Q: What does r²SCAN give for Ba3YbTa2O9 [P-3m1]?
A: The reflectance (450 nm) is 12 %, the reflectance (550 nm) is 7 %, the reflectance (633 nm) is 13 % and the reflectance (650 nm) is 14 %.